First-principles data

Q: What does PBEsol give for Ag1 Al2 Cu1 S2 Te2 (P1, No. 1)?
A: The hole mass (harmonic mean over directions) is 0.343 m_e, the shear modulus (Hill average) is 24.05 GPa, the Young's modulus (Hill average) is 64.25 GPa, the highest zone-centre vibration of the computed cell is 414.0 cm⁻¹, the energy of mixing from CuAlSTe and AgAlSTe in the Cc structure is 6.361 meV/atom and the Poisson's ratio (Hill average) is 0.336.

Q: What does r2SCAN give for the point defect Co_Al in chalcopyrite silver aluminium diselenide (1 in 8)?
A: The net spin moment of the cell is 3.945 μB and the largest spin moment on one atom is 2.507 μB.